{"formula": "monoclinic dicopper tin trisulfide", "sg": "Cc", "case": "(100) in-plane biaxial strain of +1.6%", "xc": "DFT (PBEsol)", "longest Sn bond length in the first coordination shell [Å]": 2.536, "strain along the (100) plane normal [%]": -1.179}
{"formula": "hexagonal scandium oxysulphide", "sg": "P6_3/mmc", "case": "uniaxial strain ∥ [1-100]: +0.5%", "xc": "DFT (PBE)", "calculated minimum direct band gap [eV]": 2.766}
{"formula": "Cr3Si-type PtTi3", "case": "uniaxial strain ∥ [111]: -1.5%", "xc": "DFT (PBE)", "length of lattice vector a [Å]": 5.033, "mass per unit volume [g cm⁻³]": 8.825, "average nearest-neighbor distance ⟨d_NN⟩ [Å]": 2.586, "smallest first-neighbour distance of titanium [Å]": 2.517, "longest Ti bond length in the first coordination shell [Å]": 3.094, "mean lateral strain ε_lat [%]": 0.543, "measured": "unstrained PtTi3 (A15, Pm-3n): a = 5.032 Å"}
{"formula": "monoclinic TiZr2SSe5", "sg": "Cm", "xc": "PBE+D3(BJ)", "atomic volume [Å³ per atom]": 22.7}